Relaxed structures from a DFT study of the aqueous cleavage of the In-Sb bond of In(OH)2(H2O)-SbH2 (a cluster model of InSb) by HCl; 3 further explicit waters, its parts already together

They can include metastable forms and fragments. Learned potentials proposed many of the starting structures.

An intermediate (1 Cl, 13 H, 1 In, 6 O and 1 Sb atoms, singlet), relaxed in B3LYP-D4 in a continuum of water:
22
pbc="F F F"
O 0.276 0.218 2.811
In -0.011 0.111 0.747
O 2.299 -0.277 0.557
O -2.294 -0.565 -2.108
Sb 0.342 2.956 0.103
Cl 2.142 -2.91 -1.222
O 0.302 -0.323 -1.497
O 0.001 -2.187 0.921
O -2.099 -0.024 0.456
H 0.144 1.135 3.095
H 2.475 -1.102 0.042
H -0.871 -2.568 0.723
H -2.364 -0.367 -1.123
H -0.334 3.549 -1.33
H -0.296 4.094 1.18
H 1.9 3.593 -0.057
H 0.828 -1.147 -1.625
H -0.599 -0.497 -1.887
H 2.681 -0.431 1.436
H 0.625 -2.594 0.265
H -2.626 -1.469 -2.217
H -2.521 0.804 0.731

An intermediate (1 Cl, 13 H, 1 In, 6 O and 1 Sb atoms, singlet), relaxed in B3LYP-D4 in a continuum of water:
22
pbc="F F F"
O -0.543 -0.918 2.361
In 0.225 0.357 0.611
O -0.66 -1.41 -0.638
O 1.975 -0.81 0.592
Sb 1.083 1.566 -2.101
Cl 1.091 2.219 2.048
O -1.717 1.131 0.346
O -3.015 0.076 2.383
O 1.721 -2.16 -1.664
H -0.066 -0.772 3.194
H 0.087 -1.777 -1.183
H -1.681 2.099 0.393
H 2.745 -0.227 0.674
H 2.712 1.512 -2.59
H 0.443 0.893 -3.525
H 0.814 3.191 -2.527
H -1.324 -1.09 -1.269
H -3.702 -0.524 2.057
H 1.978 -1.639 -0.845
H -2.649 0.54 1.568
H -1.493 -0.659 2.53
H 1.976 -1.599 -2.412
